| crystal | space group | system | method | result |
|---|---|---|---|---|
| HgBe<sub>3</sub>S<sub>3</sub>Te | R3m | - | HSE06 hybrid DFT | calculated band gap 0.00 eV |
| VMoS<sub>2</sub>Se<sub>2</sub> | R3m | - | rev-vdW-DF2 | density of states within about 0.2 eV of the Fermi level 0.287 states/eV per atom; spin polarisation near the Fermi level -44.51 %; largest spin moment on one atom 0.738 μB |
| AuCl<sub>3</sub> | P2<sub>1</sub>/c | - | rev-vdW-DF2 | hole mass (harmonic mean over directions) 1.832 m_e |
| LiAlSiGeO<sub>6</sub> | P2 | - | r2SCAN meta-GGA | hole mass (harmonic mean over directions) 2.466 m_e |
| Mg<sub>3</sub>ZnV<sub>2</sub>O<sub>8</sub> | R-3m | - | r2SCAN meta-GGA | lattice constant a 5.918 Å; lattice constant c 14.35 Å; density 4.214 g/cm³; mean distance to the nearest neighbour 1.890 Å; shortest distance from Zn to its first shell of neighbours 2.094 Å; longest distance from Zn to its first shell of neighbours 2.094 Å |
| Ta<sub>2</sub>Nb<sub>3</sub>Hg | Cmmm | - | OFR2 | formation energy 0.08 eV per atom |
| Rb<sub>3</sub>AsS<sub>4</sub> | I-43m | - | GGA-PBEsol | static dielectric constant 8.3 |
| Sn<sub>2</sub>Pt<sub>3</sub>S<sub>5</sub>Se<sub>5</sub> | P3m1 | at a pressure of 4 GPa | r2SCAN+D3(BJ) | volume 19.8 Å³ per atom |
| ZnNi<sub>5</sub> | P-62m | - | GGA-PBEsol | volume 10.7 Å³ per atom |
| GeS2 | P42/nmc | at 4 GPa | mTASK | hole mass (harmonic mean over directions) 1.180 m_e |
| RuO<sub>4</sub> | C2/c | at a pressure of 1 GPa | GW (G₀W₀@r2SCAN) | calculated smallest direct gap 5.357 eV |
| Fr<sub>4</sub>Mg<sub>2</sub>Se<sub>3</sub>O | Cm | - | mTASK | mean electron effective mass 0.31 electron masses |